| Formula | Case | Functional | Remark | 0 K thermochemical limit for the reaction [eV] |
|---|---|---|---|---|
| the gas-phase dissociative ionization e⁻ + BOCl2 → BCl2 + O⁺ + 2 e⁻ | - | ωB97M-V//ωB97X-D3(BJ) | not checked against measurements; unsure, as CCSD(T) disagrees | 19.70 |
| gas-phase electron-impact dissociative ionization SnH3(OH) + e⁻ → H⁺ + SnH2(OH) + 2e⁻ | - | B2GP-PLYP-D3(BJ)//ωB97X-D3(BJ) | not checked against measurements | 16.65 |
| gas-phase ion-pair formation e⁻ + BMe(NMe3) → B(NMe3)⁺ + CH3⁻ + e⁻ | - | B2GP-PLYP-D3(BJ)//ωB97X-D3(BJ) | not checked against measurements | 8.68 |
| gas-phase dissociative electron attachment e⁻ + GaMe2(OAc) → GaMe(OAc)⁻ + CH3 | - | r²SCAN-D4//ωB97X-D3(BJ) | not checked against measurements | 1.71 |
| loss of O⁻ from ClCO on gas-phase electron attachment to leave neutral CCl | - | CCSD(T)//ωB97X-D3(BJ) | not checked against measurements | 5.75 |
| gas-phase ion-pair formation e⁻ + SiMeI3 → SiI3⁻ + CH3⁺ + e⁻ | - | r²SCAN-D4//ωB97X-D3(BJ) | not checked against measurements | 10.39 |
| gas-phase electron-impact dissociative ionization e + ZrClBr2 → ZrBr2⁺ + Cl + 2e | - | PBE0-D3(BJ)//ωB97X-D3(BJ) | not checked against measurements | 12.31 |
| gas-phase ion-pair dissociation e⁻ + CF3COF → CF3CO⁺ + F⁻ + e⁻ | parent molecule: trifluoroacetyl fluoride | ωB97M-V//ωB97X-D3(BJ) | not checked against measurements | 10.31 |
| the gas-phase ion-pair formation e⁻ + Rh(MeCp)(cod) → Rh(cod)⁺ + MeCp⁻ + e⁻ | cod: 1,5-cyclooctadiene | ωB97M-V//ωB97X-D3(BJ) | not checked against measurements | 8.26 |
| gas-phase ion-pair formation e⁻ + GeH3(NHMe) → GeH2(NHMe)⁺ + H⁻ + e⁻ | - | PBE0-D3(BJ)//ωB97X-D3(BJ) | not checked against measurements | 9.30 |
| the gas-phase dissociative ionization e⁻ + BMeCl → BMe + Cl⁺ + 2 e⁻ | - | B2GP-PLYP-D3(BJ)//ωB97X-D3(BJ) | not checked against measurements | 17.01 |
| dissociative electron attachment to gas-phase GaH3(NH3) giving GaH2(NH3)⁻ (a weakly bound complex of fragments) + H | - | PBE0-D3(BJ)//ωB97X-D3(BJ) | not checked against measurements | 2.73 |
| the gas-phase dissociative ionization e⁻ + GaH2(OH2) → GaH2 + H2O⁺ + 2 e⁻ | - | r²SCAN-D4//ωB97X-D3(BJ) | not checked against measurements | 12.79 |
| loss of Cl⁻ from SiCl(OSiH3) on gas-phase electron attachment to leave neutral Si(OSiH3) | - | B2GP-PLYP-D3(BJ)//ωB97X-D3(BJ) | not checked against measurements | 1.09 |
| the gas-phase dissociative electron attachment e⁻ + TiHF3 → TiHF2 + F⁻ | - | B2GP-PLYP-D3(BJ)//ωB97X-D3(BJ) | not checked against measurements | 2.58 |
| gas-phase dissociative electron attachment e⁻ + Sb(SiMe3)2 → Sb(SiMe3) + SiMe3⁻ | - | PBE0-D3(BJ)//ωB97X-D3(BJ) | not checked against measurements | 1.80 |
| gas-phase dissociative ionization e⁻ + VMe → V⁺ + CH3 + 2 e⁻ | - | PBE0-D3(BJ)//ωB97X-D3(BJ) | not checked against measurements | 9.00 |
| electron-attachment-induced fragmentation of vapor-phase TaH2F2 into TaH2F⁻ and neutral F | - | B2GP-PLYP-D3(BJ)//ωB97X-D3(BJ) | not checked against measurements; a ground state's spin is unsure | 6.12 |
| gas-phase dissociative ionization e⁻ + InMe(NH2)2 → In(NH2)2 + CH3⁺ + 2 e⁻ | - | r²SCAN-D4//ωB97X-D3(BJ) | not checked against measurements | 12.55 |
| dissociative ionization of gaseous Ni(CO)2(PH3) by electron impact to give Ni(CO)(PH3) + CO⁺ + 2 e⁻ | - | PBE0-D3(BJ)//ωB97X-D3(BJ) | not checked against measurements | 15.55 |
| the gas-phase ion-pair formation e⁻ + RuCl(NH2) → Ru(NH2)⁺ + Cl⁻ + e⁻ | - | ωB97M-V//ωB97X-D3(BJ) | not checked against measurements | 7.76 |
| the gas-phase dissociative electron attachment e⁻ + SiHClI2 → SiHI2 + Cl⁻ | - | r²SCAN-D4//ωB97X-D3(BJ) | not checked against measurements | 0.76 |
| gas-phase ion-pair dissociation e⁻ + AlHBr2 → AlHBr⁺ + Br⁻ + e⁻ | - | ωB97M-V//ωB97X-D3(BJ) | not checked against measurements | 8.29 |
| gas-phase dissociative ionization e⁻ + acnac → CH3C(O)CHC(CH3)N + CH3⁺ + 2 e⁻ | parent molecule: the neutral radical of the 4-methylamino-3-penten-2-onato ligand | ωB97M-V//ωB97X-D3(BJ) | not checked against measurements | 12.80 |
| the gas-phase dissociative electron attachment e⁻ + InEt(hmds) → InEt⁻ + hmds | hmds: bis(trimethylsilyl)amido | B2GP-PLYP-D3(BJ)//ωB97X-D3(BJ) | not checked against measurements | 2.06 |
| the gas-phase ion-pair formation e⁻ + Si(NMe2)2 → Si(NMe2)⁺ + NMe2⁻ + e⁻ | - | CCSD(T)//ωB97X-D3(BJ) | not checked against measurements | 9.48 |
| gas-phase dissociative ionization e⁻ + SnMe(NMe2)2 → Sn(NMe2)2⁺ + CH3 + 2 e⁻ | - | r²SCAN-D4//ωB97X-D3(BJ) | not checked against measurements | 7.81 |
| gas-phase dissociative electron attachment e⁻ + ZnEt(OSiH3) → Zn(OSiH3)⁻ + C2H5 | - | PBE0-D3(BJ)//ωB97X-D3(BJ) | not checked against measurements | 0.85 |
| gas-phase dissociative electron attachment e⁻ + HfCp2Cl → HfCpCl⁻ + Cp | - | PBE0-D3(BJ)//ωB97X-D3(BJ) | not checked against measurements | 3.92 |
| gas-phase dissociative electron attachment e⁻ + IrCp(C2H4) → Ir(C2H4) + Cp⁻ | - | B2GP-PLYP-D3(BJ)//ωB97X-D3(BJ) | not checked against measurements | 2.21 |
| the gas-phase dissociative ionization e⁻ + GeH(NMe2) → Ge(NMe2) + H⁺ + 2 e⁻ | - | CCSD(T)//ωB97X-D3(BJ) | not checked against measurements | 16.57 |
| gas-phase dissociative electron attachment e⁻ + ZrCpMe → ZrCp + CH3⁻ | - | PBE0-D3(BJ)//ωB97X-D3(BJ) | not checked against measurements; a ground state's spin is unsure | 2.99 |